Computed values

r²SCAN run on amorphous InGaZnO4 of low density (5.53 g/cm³), Zn atom (bonded to 4 O; 3.82 Å from the defect) at an O vacancy (charge +2; the missing O was bonded to 2 In and 1 Zn; nearest metals Zn at 2.8 Å, In at 2.9 Å, Zn at 3.2 Å, In at 3.3 Å and Ga at 3.6 Å) (remark: such values missed their lab check; a learned potential made the glass) finished: electric quadrupole interaction constant C_Q(⁶⁷Zn) = 32.0 MHz, quadrupolar asymmetry = 0.50